Relaxed structures from a DFT study of the Si vacancy at the C core of the Lomer edge dislocation in SiC (F-43m)

They can include metastable forms and reference structures, such as a clean host or a free molecule. Learned potentials proposed many of the starting structures, and made any amorphous part.

The defect in the dipole's cell (C280Si279, charge +1, net moment 1 μB), relaxed in r2SCAN:
559
Lattice="15.3561 -15.482 -1.5404 15.3562 15.482 1.5401 0 0 12.3218" pbc="T T T"
Si 15.276 -13.826 0
C 13.844 -12.669 0
C 16.94 -12.73 0
Si 15.733 -9.406 0
Si 18.819 -9.444 0
Si 12.714 -9.342 0
Si 9.713 -9.206 0
C 20.426 -8.352 0
C 14.254 -8.281 0
C 17.301 -8.309 0
C 8.181 -8.191 0
C 11.253 -8.22 0
Si 6.648 -5.157 0
Si 9.725 -5.157 0
Si 12.731 -5.073 0.001
Si 15.729 -4.991 0.001
Si 18.822 -4.944 0.001
Si 21.968 -4.875 0.001
Si 25.122 -4.877 0.001
C 8.187 -4.176 0.001
C 5.178 -4.057 0.001
C 11.196 -4.058 0.001
C 14.162 -3.909 0.001
C 17.215 -3.859 0.001
C 20.345 -3.78 0.003
C 26.749 -3.786 0.001
C 23.548 -3.684 0.002
Si 7.038 -1.036 0.001
Si 9.339 -1.037 0.001
Si 4.176 -0.675 0.001
Si 12.203 -0.676 0.001
Si 1.126 -0.583 0.001
Si 15.259 -0.581 0.001
Si 18.374 -0.508 0.003
Si 28.744 -0.521 -0.001
Si 21.589 -0.315 0.031
Si 25.573 -0.335 0.031
C 24.446 1.189 0.185
C 15.062 -14.91 1.542
Si 14.047 -11.582 1.537
Si 17.108 -11.636 1.54
C 18.748 -10.563 1.54
C 15.64 -10.501 1.539
C 12.622 -10.423 1.518
Si 8.185 -7.175 1.541
Si 11.264 -7.191 1.537
Si 14.277 -7.205 1.538
Si 17.32 -7.195 1.54
Si 20.432 -7.203 1.54
Si 23.542 -7.206 1.54
C 6.639 -6.175 1.541
C 9.731 -6.177 1.54
C 12.769 -6.125 1.539
C 15.779 -6.089 1.539
C 18.864 -6.073 1.54
C 21.988 -6.032 1.54
Si 8.188 -3.171 1.541
Si 5.251 -3.014 1.541
Si 11.126 -3.014 1.541
Si 14.043 -2.821 1.541
Si 17.101 -2.755 1.541
Si 20.267 -2.653 1.54
Si 26.84 -2.666 1.541
Si 23.556 -2.53 1.541
C 6.772 -2.047 1.541
C 9.604 -2.047 1.541
C 3.93 -1.758 1.541
C 12.449 -1.759 1.541
C 15.47 -1.67 1.541
C 18.57 -1.605 1.541
C 28.534 -1.612 1.541
C 21.794 -1.458 1.541
C 25.331 -1.471 1.541
Si 6.228 1.437 1.541
Si 10.147 1.435 1.541
Si 3.031 1.597 1.541
Si 13.341 1.597 1.541
Si 16.449 1.662 1.541
Si 27.566 1.722 1.541
Si 19.518 1.765 1.541
C 24.915 1.874 1.541
Si 22.47 2.268 1.54
C 8.185 2.411 1.541
C 4.768 2.656 1.541
C 11.603 2.655 1.541
C 14.782 2.755 1.541
C 17.863 2.827 1.541
C 26.116 2.873 1.541
C 20.797 3.066 1.541
Si 6.618 5.946 1.541
Si 9.752 5.946 1.541
Si 12.903 6.039 1.54
Si 15.983 6.084 1.541
Si 18.988 6.166 1.541
Si 21.992 6.296 1.54
C 8.185 7.112 1.541
C 11.299 7.13 1.54
C 14.418 7.178 1.54
C 17.454 7.218 1.54
C 20.455 7.279 1.541
Si 18.996 10.413 1.541
Si 12.912 10.535 1.541
Si 16 10.493 1.54
C 14.518 11.622 1.54
C 17.567 11.576 1.541
C 24.446 1.189 2.897
C 22.808 1.148 3.026
C 25.035 5.219 3.04
Si 15.315 -13.823 3.082
C 13.912 -12.66 3.083
C 16.964 -12.727 3.081
Si 15.737 -9.405 3.078
Si 18.822 -9.444 3.08
Si 12.716 -9.348 3.067
Si 9.71 -9.23 3.073
C 20.427 -8.352 3.08
C 14.256 -8.284 3.072
C 17.304 -8.308 3.079
C 8.185 -8.204 3.074
C 11.251 -8.233 3.065
Si 6.649 -5.159 3.082
Si 9.726 -5.16 3.081
Si 12.732 -5.075 3.079
Si 15.729 -4.992 3.079
Si 18.822 -4.944 3.079
Si 21.969 -4.875 3.08
Si 25.123 -4.877 3.08
C 8.188 -4.177 3.081
C 5.179 -4.058 3.082
C 11.196 -4.06 3.081
C 14.162 -3.91 3.08
C 17.215 -3.859 3.079
C 20.345 -3.78 3.078
C 26.75 -3.786 3.08
C 23.548 -3.684 3.079
Si 7.038 -1.036 3.081
Si 9.339 -1.037 3.082
Si 4.176 -0.675 3.081
Si 12.203 -0.677 3.081
Si 1.126 -0.583 3.08
Si 15.259 -0.582 3.08
Si 18.374 -0.508 3.078
Si 28.744 -0.521 3.082
Si 21.589 -0.315 3.05
Si 25.573 -0.336 3.051
C 5.895 0.378 3.081
C 10.483 0.377 3.081
C 2.795 0.515 3.081
C 13.585 0.514 3.081
C 16.681 0.576 3.081
C 19.795 0.681 3.079
C 27.331 0.658 3.088
Si 8.185 3.578 3.081
Si 4.9 3.761 3.081
Si 11.47 3.761 3.081
Si 14.612 3.848 3.08
Si 17.662 3.914 3.08
Si 26.42 4.021 3.055
Si 20.596 4.099 3.078
Si 23.5 4.282 3.092
C 6.591 4.784 3.081
C 9.778 4.783 3.081
C 12.974 4.921 3.081
C 16.072 4.99 3.08
C 19.054 5.109 3.079
C 22.003 5.265 3.062
Si 11.296 8.279 3.081
Si 14.406 8.289 3.081
Si 17.442 8.287 3.081
Si 20.456 8.301 3.082
C 9.743 9.45 3.081
C 12.864 9.409 3.081
C 15.944 9.4 3.081
C 18.953 9.364 3.082
Si 14.64 12.721 3.081
Si 17.692 12.661 3.081
C 16.268 13.812 3.081
C 15.067 -14.908 4.622
Si 14.075 -11.569 4.621
Si 17.122 -11.633 4.621
C 18.757 -10.561 4.621
C 15.661 -10.493 4.621
C 12.673 -10.383 4.62
Si 8.188 -7.186 4.62
Si 11.265 -7.201 4.615
Si 14.279 -7.208 4.616
Si 17.322 -7.194 4.619
Si 20.434 -7.202 4.62
Si 23.543 -7.205 4.621
C 6.642 -6.181 4.62
C 9.733 -6.184 4.619
C 12.769 -6.131 4.616
C 15.78 -6.089 4.617
C 18.866 -6.072 4.619
C 21.988 -6.03 4.62
Si 8.188 -3.173 4.622
Si 5.251 -3.015 4.622
Si 11.125 -3.017 4.622
Si 14.041 -2.824 4.621
Si 17.098 -2.757 4.619
Si 26.832 -2.655 4.613
Si 20.264 -2.649 4.611
Si 23.548 -2.522 4.614
C 6.772 -2.048 4.621
C 9.604 -2.049 4.622
C 3.93 -1.758 4.621
C 12.447 -1.76 4.621
C 15.467 -1.672 4.621
C 18.565 -1.605 4.618
C 28.531 -1.612 4.621
C 21.79 -1.444 4.603
C 25.309 -1.45 4.603
Si 6.233 1.437 4.621
Si 10.143 1.436 4.621
Si 3.046 1.598 4.621
Si 13.33 1.597 4.621
Si 16.422 1.661 4.621
Si 27.656 1.748 4.625
Si 19.445 1.758 4.621
Si 22.265 2.085 4.618
Si 24.85 2.093 4.565
C 8.186 2.41 4.621
C 4.776 2.656 4.621
C 11.598 2.655 4.621
C 14.767 2.756 4.621
C 17.822 2.829 4.621
C 20.711 3.049 4.614
C 26.391 3.041 4.626
C 23.549 3.32 4.61
Si 6.619 5.946 4.621
Si 9.752 5.946 4.621
Si 12.903 6.039 4.621
Si 15.984 6.084 4.621
Si 18.99 6.161 4.622
Si 22.004 6.274 4.626
C 8.186 7.113 4.621
C 11.299 7.13 4.621
C 14.419 7.177 4.621
C 17.456 7.217 4.621
C 20.464 7.267 4.616
Si 18.997 10.412 4.622
Si 12.912 10.535 4.621
Si 16.001 10.493 4.622
C 14.518 11.622 4.622
C 17.568 11.575 4.622
C 24.355 1.071 6.123
Si 15.316 -13.823 6.161
C 13.915 -12.656 6.161
C 16.967 -12.726 6.161
Si 15.747 -9.399 6.161
Si 18.827 -9.442 6.161
Si 12.738 -9.326 6.161
Si 9.729 -9.213 6.161
C 14.273 -8.271 6.161
C 17.312 -8.304 6.161
C 20.43 -8.35 6.161
C 8.188 -8.203 6.161
C 11.267 -8.217 6.161
Si 6.65 -5.163 6.161
Si 9.726 -5.166 6.161
Si 12.729 -5.082 6.161
Si 15.727 -4.995 6.161
Si 18.821 -4.943 6.158
Si 21.967 -4.872 6.159
Si 25.12 -4.873 6.16
C 8.189 -4.18 6.161
C 5.18 -4.061 6.161
C 11.195 -4.064 6.161
C 14.16 -3.914 6.161
C 17.212 -3.861 6.16
C 20.344 -3.777 6.156
C 26.744 -3.778 6.158
C 23.544 -3.68 6.158
Si 7.038 -1.037 6.161
Si 9.338 -1.038 6.161
Si 4.178 -0.676 6.161
Si 12.198 -0.677 6.161
Si 1.127 -0.584 6.162
Si 15.249 -0.584 6.161
Si 18.354 -0.514 6.161
Si 28.736 -0.518 6.162
Si 21.548 -0.359 6.158
Si 25.539 -0.361 6.153
C 5.896 0.378 6.161
C 10.48 0.377 6.161
C 2.798 0.515 6.162
C 13.578 0.514 6.161
C 16.666 0.576 6.161
C 19.763 0.676 6.161
C 27.326 0.67 6.162
C 22.725 1.073 6.155
Si 8.187 3.578 6.161
Si 4.906 3.762 6.161
Si 11.468 3.762 6.161
Si 14.608 3.85 6.161
Si 17.656 3.917 6.161
Si 20.607 4.096 6.16
Si 26.482 4.092 6.163
Si 23.545 4.287 6.166
C 6.595 4.785 6.162
C 9.778 4.784 6.161
C 12.972 4.922 6.162
C 16.068 4.992 6.161
C 19.056 5.105 6.16
C 22.016 5.262 6.158
C 25.073 5.259 6.158
Si 11.296 8.28 6.161
Si 14.406 8.29 6.162
Si 17.444 8.285 6.162
Si 20.46 8.293 6.161
C 12.864 9.41 6.162
C 15.945 9.399 6.162
C 18.956 9.36 6.16
C 9.743 9.451 6.161
Si 14.638 12.722 6.162
Si 17.692 12.661 6.162
C 16.267 13.812 6.161
C 15.066 -14.908 7.701
Si 14.075 -11.569 7.701
Si 17.123 -11.633 7.701
C 18.757 -10.56 7.702
C 15.661 -10.493 7.702
C 12.673 -10.383 7.703
Si 8.188 -7.186 7.702
Si 11.265 -7.201 7.708
Si 14.279 -7.207 7.707
Si 17.323 -7.192 7.703
Si 20.434 -7.2 7.702
Si 23.542 -7.203 7.702
C 6.642 -6.181 7.703
C 9.733 -6.184 7.704
C 12.769 -6.131 7.707
C 15.78 -6.089 7.705
C 18.867 -6.068 7.702
C 21.988 -6.027 7.702
Si 8.188 -3.173 7.701
Si 5.251 -3.015 7.701
Si 11.124 -3.017 7.701
Si 14.038 -2.825 7.701
Si 17.094 -2.759 7.701
Si 20.256 -2.66 7.702
Si 26.831 -2.659 7.702
Si 23.543 -2.53 7.702
C 6.772 -2.048 7.701
C 9.604 -2.049 7.701
C 3.93 -1.758 7.701
C 12.445 -1.76 7.701
C 15.463 -1.673 7.701
C 18.558 -1.609 7.701
C 28.529 -1.611 7.701
C 21.771 -1.47 7.702
C 25.313 -1.467 7.702
Si 6.235 1.437 7.702
Si 10.141 1.436 7.701
Si 3.048 1.598 7.702
Si 13.327 1.598 7.701
Si 16.415 1.661 7.701
Si 19.435 1.758 7.701
Si 27.653 1.753 7.702
Si 22.251 2.084 7.701
Si 24.835 2.082 7.702
C 8.187 2.41 7.702
C 4.778 2.656 7.702
C 11.596 2.656 7.702
C 14.763 2.757 7.702
C 17.815 2.829 7.702
C 20.701 3.047 7.701
C 26.386 3.042 7.702
C 23.544 3.315 7.702
Si 6.621 5.947 7.702
Si 9.752 5.947 7.702
Si 12.902 6.04 7.702
Si 15.982 6.085 7.702
Si 18.992 6.16 7.701
Si 22.002 6.272 7.701
C 8.187 7.114 7.702
C 11.299 7.132 7.702
C 14.417 7.179 7.702
C 17.456 7.216 7.702
C 20.463 7.269 7.702
Si 18.998 10.409 7.701
Si 12.909 10.539 7.7
Si 16 10.493 7.702
C 14.517 11.622 7.702
C 17.569 11.574 7.701
Si 15.314 -13.824 9.241
C 13.912 -12.66 9.24
C 16.964 -12.727 9.241
Si 15.737 -9.405 9.245
Si 18.822 -9.443 9.242
Si 9.71 -9.23 9.25
C 20.427 -8.351 9.242
C 17.305 -8.307 9.243
C 8.185 -8.204 9.248
Si 6.648 -5.159 9.241
Si 9.725 -5.16 9.241
Si 12.731 -5.075 9.243
Si 15.729 -4.991 9.244
Si 18.822 -4.942 9.245
Si 21.967 -4.872 9.244
Si 25.119 -4.873 9.244
C 8.187 -4.177 9.241
C 5.178 -4.058 9.241
C 11.196 -4.06 9.242
C 14.161 -3.91 9.243
C 17.213 -3.859 9.244
C 20.344 -3.776 9.247
C 26.743 -3.778 9.245
C 23.544 -3.68 9.246
Si 7.038 -1.038 9.241
Si 9.338 -1.038 9.241
Si 4.178 -0.676 9.242
Si 12.198 -0.677 9.241
Si 1.127 -0.584 9.242
Si 15.249 -0.584 9.242
Si 18.354 -0.514 9.242
Si 28.736 -0.518 9.241
Si 21.549 -0.359 9.245
Si 25.539 -0.361 9.25
C 5.896 0.378 9.242
C 10.479 0.377 9.242
C 2.798 0.515 9.242
C 13.578 0.514 9.241
C 16.666 0.576 9.241
C 19.763 0.676 9.242
C 27.326 0.67 9.241
C 22.725 1.073 9.248
Si 8.187 3.578 9.242
Si 4.906 3.762 9.242
Si 11.468 3.762 9.242
Si 14.608 3.85 9.242
Si 17.656 3.916 9.242
Si 20.607 4.096 9.243
Si 26.482 4.092 9.24
Si 23.545 4.287 9.237
C 6.594 4.785 9.242
C 9.778 4.784 9.242
C 12.972 4.922 9.242
C 16.068 4.992 9.242
C 19.056 5.105 9.243
C 22.016 5.262 9.245
C 25.073 5.259 9.245
Si 11.294 8.282 9.242
Si 14.404 8.291 9.242
Si 17.443 8.285 9.242
Si 20.46 8.293 9.242
C 12.861 9.413 9.242
C 15.944 9.399 9.242
C 18.956 9.36 9.243
C 9.741 9.454 9.242
Si 14.637 12.723 9.242
Si 17.692 12.66 9.241
C 16.267 13.811 9.241
Si 12.716 -9.348 9.256
C 14.256 -8.284 9.251
C 11.251 -8.233 9.257
C 24.355 1.071 9.28
C 15.062 -14.91 10.781
Si 14.047 -11.582 10.786
Si 17.108 -11.636 10.782
C 18.748 -10.563 10.782
C 15.64 -10.5 10.784
C 12.622 -10.423 10.804
Si 8.184 -7.175 10.782
Si 11.264 -7.191 10.786
Si 14.277 -7.205 10.785
Si 17.32 -7.194 10.783
Si 20.432 -7.202 10.783
Si 23.542 -7.205 10.782
C 6.639 -6.175 10.782
C 9.731 -6.176 10.782
C 12.769 -6.125 10.783
C 15.779 -6.088 10.784
C 18.864 -6.072 10.783
C 21.987 -6.03 10.783
Si 8.188 -3.171 10.782
Si 5.251 -3.014 10.782
Si 11.125 -3.015 10.782
Si 14.041 -2.822 10.783
Si 17.099 -2.756 10.784
Si 26.832 -2.655 10.79
Si 20.265 -2.648 10.792
Si 23.548 -2.522 10.789
C 6.772 -2.047 10.782
C 9.604 -2.048 10.782
C 3.929 -1.758 10.782
C 12.447 -1.758 10.782
C 15.467 -1.67 10.783
C 18.565 -1.604 10.785
C 28.531 -1.612 10.782
C 21.79 -1.444 10.8
C 25.309 -1.45 10.8
Si 6.233 1.437 10.782
Si 10.143 1.436 10.782
Si 3.046 1.598 10.782
Si 13.33 1.597 10.782
Si 16.422 1.661 10.782
Si 27.655 1.748 10.778
Si 19.445 1.758 10.782
Si 22.265 2.085 10.785
Si 24.85 2.093 10.838
C 8.186 2.41 10.782
C 4.776 2.656 10.782
C 11.598 2.655 10.782
C 14.767 2.756 10.782
C 17.822 2.828 10.782
C 20.711 3.049 10.789
C 26.391 3.041 10.777
C 23.549 3.32 10.793
Si 6.619 5.947 10.782
Si 9.752 5.947 10.782
Si 12.903 6.04 10.782
Si 15.983 6.084 10.782
Si 18.99 6.161 10.781
Si 22.004 6.274 10.777
C 8.185 7.114 10.782
C 11.299 7.131 10.782
C 14.418 7.178 10.782
C 17.456 7.217 10.782
C 20.463 7.267 10.787
Si 18.996 10.412 10.781
Si 12.909 10.539 10.784
Si 16 10.493 10.782
C 14.517 11.622 10.782
C 17.567 11.576 10.782
C 5.894 0.378 12.322
C 10.483 0.377 12.322
C 2.794 0.515 12.322
C 13.585 0.514 12.322
C 16.681 0.576 12.322
C 19.796 0.681 12.324
C 27.331 0.658 12.315
Si 8.185 3.578 12.322
Si 4.9 3.761 12.322
Si 11.47 3.761 12.322
Si 14.612 3.848 12.323
Si 17.662 3.914 12.323
Si 26.42 4.021 12.348
Si 20.596 4.1 12.325
Si 23.5 4.282 12.311
C 6.591 4.784 12.322
C 9.778 4.784 12.322
C 12.974 4.921 12.322
C 16.072 4.99 12.323
C 19.054 5.109 12.324
C 22.003 5.265 12.341
Si 11.295 8.28 12.322
Si 14.405 8.29 12.322
Si 17.442 8.287 12.322
Si 20.456 8.301 12.321
C 12.863 9.41 12.322
C 15.943 9.4 12.322
C 18.953 9.364 12.322
C 9.742 9.451 12.323
Si 14.638 12.722 12.322
Si 17.691 12.661 12.322
C 16.267 13.812 12.323
C 22.808 1.148 12.377
C 25.035 5.22 12.363
